Simulation summary

When SiF3CH3 adsorbed on Si-terminated PtSi(011) (axes b < a < c) is calculated with rev-vdW-DF2 (remark: this method missed its lab check), the adsorption energy E_ads (negative = bound) is -0.29 eV and the formation energy relative to CH₄(g), SiH₄(g), HF(g) and H₂(g) is -4.15 eV. We ran hybrid DFT (HSE06) on Y₂Ni₁₂As₇ (yttrium nickel arsenide) in P6̄ (relaxed using the r2SCAN functional) and found that its Sharvin conductance per unit area through the (0001) plane is 0.410 ×10¹⁵ S/m², its Sharvin conductance per unit area through the (101̄0) plane is 0.186 ×10¹⁵ S/m², its Sharvin conductance per unit area through the (112̄0) plane is 0.187 ×10¹⁵ S/m² and its Sharvin conductance per unit area through the (101̄1) plane is 0.389 ×10¹⁵ S/m². When the Al_{In}–N_{O} center in bixbyite In₂O₃ in Ia3̄ (ground-state structure at each charge state q) is calculated with hybrid DFT (HSE06) (remark: the supercell may bias an open shell's anisotropy; its two charges lie on unlike sites or axes; a charge isn't stable at this strain; not checked against measurements), the CTL (+1/0) referenced to the valence band edge, cell volume changed hydrostatically by +1.5% is 1.988 eV and the charge transition level ε(+1/0) relative to the VBM at +2% biaxial strain in the (001) plane, most favorable defect orientation is 2.011 eV. When the C_{Al}–Oᵢ center in sapphire (Al₂O₃) (charge +2, spin 1/2, about C1 symmetry, nucleus: O with 4 Al at 1.84 to 2.10 Å, 2.27 Å from the atom with the most spin) is calculated with hybrid DFT (HSE06), the spin-up minus spin-down p occupation in the atom's PAW sphere is 0.076 electrons. When a shorted capacitor of tetragonal (P4mm) BaTiO3 (001) between Cr(001) electrodes (17 cation planes thick, ending in BaO, bcc Cr strained to fit the film, abrupt single-domain model, polarity named as it started) is calculated with r2SCAN+rVV10 (remark: not checked against measurements; the film lost most of its polarization as it relaxed; carriers spilled into the film in r2SCAN+rVV10, so barriers and fields reflect a pinned band edge, not the interface; rough, as the potential in the film isn't linear), the electric displacement at the centre of the film is 5.7 μC/cm². We ran r2SCAN on r2SCAN+rVV10 geometries on a surface F atom (bonded to Al; level with the surface's top heavy atom; one of 3 alike) of AlN(0001) with 3/4 ML of F (1 ML = one per top-layer Al atom) (remark: the slab has an unscreened polarization field) and found that its Bader effective charge of fluorine in the ground state is -0.87 e and its Bader charge of F with the core hole (hole charge included) is -0.01 e. When the recoil ejection of CuF from the surface of pristine Cu(111) after an uptake of 9.1 F atoms nm⁻² (kick along the outward normal to the group CuF as a whole with ligands that it shared with its neighbours, which has 9 Cu-Cu, 1 Cu-F and 2 F-Cu bonds to the surface and whose Cu lies 1.33 Å below the highest atom, 0.66 nm² cell at 0 K, one trajectory after a recoil of 6.213 eV) is calculated with r2SCAN molecular dynamics (remark: may be off, as the trajectory didn't conserve energy well), the maximum atomic displacement in the slab as the CuF clears the surface is 0.32 Å. We ran PBEsol ΔSCF on r2SCAN+rVV10 geometries on a surface Al atom (bonded to 6 Ru and 2 Al, and to O of the adsorbate; 0.1 Å above the adsorbate-free surface's top heavy atom) beside intact adsorbed hexafluoroacetylacetone (enol) on bare, unpassivated (110) RuAl (coverage 1.00 × 10¹⁴ cm⁻²) (remark: its lab check passed, but had no case like this; its calibration, in a metal, may not carry over) and found that its binding energy Eb of the aluminum 2p3/2 level with respect to the Fermi energy after calibration to one experimental line is 72.38 eV. We ran LAK on r2SCAN geometries on an O atom (bonded to 2 In and 1 Zn at 1.94 to 2.11 Å) in InGaZnO₄ in a low-density amorphous state at 5.53 g/cm³ (quenched structure 7, no defects) (remark: such values missed their lab check; a learned potential made the glass; the sign means little, as η is near 1) and found that its ¹⁷O quadrupole coupling constant (C_Q) is -3.14 MHz. We ran RPBE//rev-vdW-DF2 on HF adsorbed on CoAl(110) exposing both Al and Co atoms (remark: the same calculation in rev-vdW-DF2 missed its lab check on binding energies) and found that its adsorption Gibbs free energy ΔG_ads(T, p) at T = 200 °C and p = 10 Pa, harmonic approximation is 0.82 eV, its adsorption Gibbs free energy ΔG_ads(T, p) at T = 300 °C and p = 10 Pa, harmonic approximation is 1.00 eV and its adsorption Gibbs free energy ΔG_ads(T, p) at T = 400 °C and p = 10 Pa, harmonic approximation is 1.19 eV. When Mo lattice sites left vacant at random in Mo₃Si (molybdenum silicide) in Pm3̄n (c = 3.1/100 per lattice site, or 4% relative to Mo sites only, static ions, directional average) is calculated with LDA + Kubo-Greenwood on PBEsol geometries (remark: not checked against measurements), the residual (zero-temperature) resistivity is 63.7 μΩ-cm and the residual electrical resistivity normalized by defect concentration is 20 μΩ cm per % of sites. We ran PBEsol ΔSCF on r2SCAN geometries on a Ti atom (bonded to 4 N at 1.90 to 2.22 Å and 2 O at 2.02 to 2.31 Å; 2.6 Å from the defect's centre; in the electrode's outer plane) at an N vacancy (in the electrode's outer plane) in a stack of monoclinic HfO2(010) between TiN(001) electrodes with 7.5 more O per nm² (remark: atoms' shifts narrowly missed their lab check; one small model of the interface; includes a wider rearrangement of the stack; atoms move off their sites) and found that its binding energy of the titanium 2p3/2 core level from the Fermi energy, calibrated using one experimental line is 456.30 eV, its Ti 2p core-electron binding energy (CEBE) minus its mean inside the electrode without the defect is 0.72 eV, its Ti 2p binding energy shift due to initial-state effects, relative to the line averaged over the electrode interior before the defect is introduced is 0.72 eV and its final-state contribution to the Ti 2p core-level shift relative to the mean line inside the electrode without the defect is 0.00 eV.